First-principles data

Formula, Case, Method, Remark, Result
"near-interfacial V_O in an amorphous Al2O3/InGa3Zn2O8 bilayer, both layers amorphous", "at a depth of 4.2 Å in amorphous Al2O3 from interface 1, 4-fold coordinated by Al", HSE06, one site in one model; one charge is only metastable; a lower structure may be missing; this method missed its lab check, +2/+1 CTL referenced to the VBM of amorphous InGa3Zn2O8 4.41 eV; energy from the +2/+1 transition level up to the amorphous InGa3Zn2O8 CBM -1.55 eV; +2/+1 CTL referenced to the VBM of amorphous Al2O3 4.07 eV; energy from the +2/+1 transition level up to the amorphous Al2O3 CBM 1.36 eV; +2/0 CTL referenced to the VBM of amorphous InGa3Zn2O8 3.84 eV; energy from the +2/0 transition level up to the amorphous InGa3Zn2O8 CBM -0.97 eV
"near-interfacial V_O in an amorphous HfO2/InGa3Zn2O8 bilayer, both layers amorphous", "within non-crystalline InGa3Zn2O8, 0.7 Å from interface no. 2", HSE06, one site in one model; one charge is only metastable; a lower structure may be missing; this method missed its lab check, +2/+1 CTL referenced to the VBM of amorphous InGa3Zn2O8 3.91 eV